Computed values

DFT-r2SCAN run on RbIrS2 (space group R3m) finished: electron effective mass mn* (density of states) = 1.7 m0, effective DOS Nc (T = 300 K) = 5.5e+19 cm^-3, energy separation between the two lowest conduction bands = 0.95 eV, hole effective mass = 1.1 m0, mdh* = 4.7 m0, Nv at 300 K = 2.5e+20 cm^-3
r2SCAN+U run on CrTaF6 (space group Fm-3m) finished: electron effective mass mn* (density of states) = 9.8 m0, effective DOS Nc (T = 300 K) = 7.6e+20 cm^-3, ΔE to next CB (same spin) = 0.00 eV, hole effective mass = 3.5 m0, mdh* = 12 m0, Nv at 300 K = 1.1e+21 cm^-3